Simulation summary

compound & system & method & remark & bulk energy of the parent phase with respect to monoclinic P21/c bulk [meV per cation] \\
\hline
free-standing (101) slab of polar orthorhombic (Pca21) HfO$_{2}$ with 5 cation layers & polar axis ∥ c, adsorbate-free & HSE06 on r2SCAN+rVV10 geometries & not checked against measurements & 72.4 \\
a free-standing (011) film of 12 cation layers cut from polar orthorhombic (Pca21) Hf0.5Zr0.5O2 & polar axis c, Hf and Zr in alternate planes, bare, faces named by its polarization as cut & one-shot HSE06 on r2SCAN+rVV10 orbitals and geometries & not checked against measurements & 66.1 \\
free-standing (011) slab of polar orthorhombic (Pca21) ZrO$_{2}$ with 8 cation layers & polar axis c, with 1 × (O²⁻ added on the positive face and O²⁻ taken off on the negative face) per 38 Å² cell & r2SCAN+rVV10 & not checked against measurements & 34.8 \\